{"formula": "Cs2Na2OAt2", "sg": "I4/mmm", "xc": "SG4", "Hill shear modulus [GPa]": 4.90, "Hill Young's modulus EH [GPa]": 12.64, "elastic modulus C11 [GPa]": 22.67, "elastic modulus C12 [GPa]": 20.20, "elastic modulus C13 [GPa]": 1.74}
{"formula": "Be4SeO7", "sg": "F-43m", "xc": "DFT (PBEsol)", "Hill shear modulus [GPa]": 120.4, "Hill Young's modulus EH [GPa]": 298.3, "elastic modulus C11 [GPa]": 290.9, "elastic modulus C12 [GPa]": 139.9, "elastic modulus C44 [GPa]": 164.6, "Hill-averaged Poisson ratio": 0.239}
{"formula": "CaF2", "sg": "Pnma", "xc": "r2SCAN meta-GGA", "Hill shear modulus [GPa]": 36.37, "Hill Young's modulus EH [GPa]": 95.86, "energy relative to the fluorite phase [meV/atom]": 35.62, "Hill-averaged Poisson ratio": 0.318, "longitudinal wave speed cL in a polycrystal [km/s]": 6.234, "lab value": "CaF2 (Fm-3m): Young's modulus 110 GPa, longitudinal speed of sound 6.679 km/s (295.5 K, Hill average of single-crystal constants); CaF2 (cubic, Fm-3m): shear modulus 42 GPa (293 K, polycrystal average from single-crystal data); CaF2 (fluorite, Fm-3m): Poisson's ratio 0.29 (isotropic polycrystal average)"}
{"formula": "Ca2Ag3", "sg": "P-3m1", "xc": "PET-MAD-S 1.6 (machine-learned potential)", "Hill shear modulus [GPa]": 6.84, "Hill Young's modulus EH [GPa]": 18.70, "elastic modulus C11 [GPa]": 58.96, "elastic modulus C12 [GPa]": 48.13, "elastic modulus C13 [GPa]": 26.15, "elastic modulus C33 [GPa]": 15.99}
{"formula": "Sc2PtAg", "sg": "P4/mmm", "xc": "MACE-MPA-0 (machine-learned potential)", "Hill shear modulus [GPa]": 34.22, "Hill Young's modulus EH [GPa]": 91.22, "elastic modulus C11 [GPa]": 121.3, "elastic modulus C12 [GPa]": 76.67, "elastic modulus C13 [GPa]": 73.99, "elastic modulus C33 [GPa]": 125.7}
{"formula": "L12 TiAl3", "sg": "Pm-3m", "xc": "PET-OMAD-S (machine-learned potential)", "Hill shear modulus [GPa]": 58.81, "Hill Young's modulus EH [GPa]": 147.0, "elastic modulus C11 [GPa]": 163.2, "elastic modulus C12 [GPa]": 65.02, "elastic modulus C44 [GPa]": 66.37, "maximum phonon frequency at Γ (simulation cell) [cm^-1]": 337.8, "lab value": "TiAl3 (tI8, I4/mmm): shear modulus 93 GPa (polycrystal, average of single-crystal constants); TiAl3 (I4/mmm): Young's modulus 220 GPa (nanoindentation)"}
{"formula": "CaCd2La", "sg": "Fm-3m", "xc": "PET-OMAD-S (machine-learned potential)", "Hill shear modulus [GPa]": 18.16, "Hill Young's modulus EH [GPa]": 47.64, "elastic modulus C11 [GPa]": 54.68, "elastic modulus C12 [GPa]": 35.74, "elastic modulus C44 [GPa]": 28.05, "Hill-averaged Poisson ratio": 0.311}
{"formula": "TaAgPd", "sg": "Ama2", "xc": "SevenNet-0 (machine-learned potential)", "Hill shear modulus [GPa]": 32.39, "Hill Young's modulus EH [GPa]": 90.86, "maximum phonon frequency at Γ (simulation cell) [cm^-1]": 190.5, "ΔH_mix relative to TaPd2 (Cmcm) and TaAg2 (Cmcm) [meV/atom]": 7.950, "Hill-averaged Poisson ratio": 0.403, "longitudinal wave speed cL in a polycrystal [km/s]": 3.906}
{"formula": "LiZnAs", "sg": "F-43m", "case": "on the lattice of LiZnP", "xc": "PET-OMat-S+D3(BJ) (machine-learned potential)", "Hill shear modulus [GPa]": 61.74, "Hill Young's modulus EH [GPa]": 155.1, "elastic modulus C11 [GPa]": 170.7, "elastic modulus C12 [GPa]": 73.64, "elastic modulus C44 [GPa]": 72.54, "Hill-averaged Poisson ratio": 0.256}
{"formula": "NaCaInF6", "sg": "P3", "xc": "DFT (PBEsol)", "Hill shear modulus [GPa]": 43.43, "Hill Young's modulus EH [GPa]": 112.2, "elastic modulus C11 [GPa]": 149.1, "elastic modulus C12 [GPa]": 56.93, "elastic modulus C13 [GPa]": 64.88}
{"formula": "ordered Al0.5In0.5N", "sg": "Pmc21", "xc": "r2SCAN meta-GGA", "Hill shear modulus [GPa]": 86.05, "Hill Young's modulus EH [GPa]": 221.4, "Hill-averaged Poisson ratio": 0.286, "theoretical Vickers hardness (Hv, empirical model) [GPa]": 12.99, "longitudinal wave speed cL in a polycrystal [km/s]": 7.219}
{"formula": "TiMoNiAu", "sg": "P4mm", "xc": "SevenNet-l3i5 (machine-learned potential)", "remark": "doubtful: the cell is unstable against strain in DFT", "Hill shear modulus [GPa]": 31.15, "Hill Young's modulus EH [GPa]": 86.99, "elastic modulus C11 [GPa]": 166.6, "elastic modulus C12 [GPa]": 134.1, "elastic modulus C13 [GPa]": 123.4, "elastic modulus C33 [GPa]": 166.2}